Computed values

According to r²SCAN+rVV10, an N atom (in C6H14N; bonded to 2 C, and to Ga of the surface) of the adsorbed product of the step SiH3(NiPr2) → SiH3* + NiPr2* on bare GaAs (110) substrate (adsorbed at an areal density of 0.74/nm²) (remark: the product may have lower forms) has a length of the shortest nitrogen–carbon bond of 1.46 Å, a longest N–C bond length of 1.47 Å, a nitrogen–gallium bond distance to the surface of 1.86 Å and a Δz above the uppermost heavy atom of the adsorbate-free surface of 1.7 Å.
At the r²SCAN+rVV10 level, an N atom (in C6H14N; bonded to 2 C, and to 2 Zn of the surface) of the adsorbed product of the step SiH3* → SiH2* + H* (earlier: SiH3(NiPr2) dissociates at its bond to NiPr2) on bare wurtzite ZnO(10-10) (coverage 0.75 per nm²) (remark: the product may have lower forms) shows a length of the shortest nitrogen–carbon bond of 1.49 Å, a longest N–C bond length of 1.50 Å, a shortest N–Zn bond length to the surface of 2.04 Å, a longest N–Zn(surf) bond length of 2.11 Å and a Δz above the uppermost heavy atom of the adsorbate-free surface of 1.7 Å.
According to r²SCAN+rVV10, an N atom (in C4H13AlN; bonded to 3 C and Al) of the adsorbed product of the step O-H* + AlH3(NEtMe2) → O-AlH2(NEtMe2)* + H2 on hydroxyl-covered (0001) face of alpha-Al2O3 bearing 15.3 bridged OH groups per square nanometre (adsorbed at an areal density of 0.73/nm²) (remark: the product may have lower forms) has a length of the shortest nitrogen–carbon bond of 1.47 Å, a longest N–C bond length of 1.49 Å, a N–Al bond length of 2.18 Å and a Δz above the uppermost heavy atom of the adsorbate-free surface of 3.1 Å.